Calculated properties

At the r2SCAN level, a sheet of WSSe (space group R3m, #160) (number of layers: 3) (remark: doubtful) shows an electron affinity (EA) of 3.32 eV. According to optB88-vdW, the (11-20) surface of SrHfSbBi (space group R3m, #160) (film thickness 4.3 Å) has an E_vac − E_VBM of 4.33 eV. According to r2SCAN, Ti3GeO8 (space group Cm, #8) has a lattice parameter along the a axis of 10.31 angstrom, a cell length b of 3.755 angstrom and a cell length c of 7.489 angstrom. According to LDA, cubic palladium diselenide has a near-Fermi-level density of states (DOS, window half-width ≈ 0.4 eV) of 0.564 states/eV per atom. According to PET-OMat-S (machine-learned potential), a neutral vacancy on the N sublattice (site 2 of 8) in SnGe3Si2N8 (space group Pm, #6) (28-atom supercell, elemental reference states) has a defect formation enthalpy ΔHf of 1.74 eV. At the rev-vdW-DF2 level, a sheet of SnBiSbTe4 (space group P21/m) (2 layers) shows a mean distance to the closest neighbouring atom of 3.067 angstrom, a thickness d from the bottommost to the topmost atom of 25.17 angstrom and an average layer spacing d_avg of 13.95 angstrom. At the PBEsol level, Mg2AuCd (space group Fm-3m, #225) shows a cell volume per atom of 18.5 Å³/atom. At the PET-MAD-S 1.6 (machine-learned potential) level, a Cd-on-Mg substitution (site 1 of 2) in MgZnO2 (space group P3m1, #156) (1-in-8 replacement) shows a substitution energy of 3.58 eV. At the MACE-MPA-0+D3(BJ) (machine-learned potential) level, SrCaTiSnO6 (space group Pmmm, #47) (remark: doubtful: the cell and its end members may not have kept one structure) shows an enthalpy of mixing ΔH_mix from the P4/mmm end members Sr2TiSnO6 and Ca2TiSnO6 of -1.123 meV/atom. At the PBE level, θ-alumina (space group C2/m, #12) (remark: doubtful: it includes the strain energy of another functional's geometry) shows a ΔEf of -2.93 eV/atom. Measurements on Al2O3 (α, R-3c) find a formation enthalpy of -1675.7 kJ/mol. At the PBE+D3(BJ) level, a neutral vacancy on the O sublattice (site 3 of 3) in CSi2O6 (space group C2, #5) (periodic cell with 36 atoms) shows a calculated largest Eg near the Fermi energy of 5.408 eV and a calculated energy of the lowest unoccupied state relative to the highest occupied state of 5.408 eV. At the PBE+D3(BJ) level, Cd6ZnHgSe8 (space group P1, #1) shows a CBM effective mass of 0.05 m0. At the r2SCAN+D3(BJ) level, a sheet of TiSn3S7Se (space group Cm) (2 layers) (remark: doubtful) shows an electron affinity (EA) of 6.00 eV. According to MACE-MPA-0 (machine-learned potential), a neutral vacancy on the Zn sublattice (next to 4 Te) in Zn4SeTe3 (space group P-4m2, #115) (32-atom supercell, elemental reference states) has a defect formation enthalpy ΔHf of 1.69 eV. At the PBEsol level, the (110) surface of NaSi2N3 (space group Cmc21, #36) (film thickness 14.3 Å) shows an electron affinity (EA) of 1.29 eV. At the PBEsol level, a (001) film of Sr2AuC (about 10 Å thick, with aluminum in place of the outermost gold) shows a work function φ of 2.39 eV.